Calculated properties

a Si dangling bond (backed by three C) with added NH2 near the interface of nitrided SiO2 on the polar faces of 4H-SiC, 0.7 Å into the 4H-SiC from interface 1, the Si face, (0001), of 4H-SiC against nitrided SiO2
functional: HSE
remark: one site in one model; shallow levels aren't counted; a lower structure may be missing; its depth differs with its charge
stable charge across the gap of 4H-SiC: 0.00 e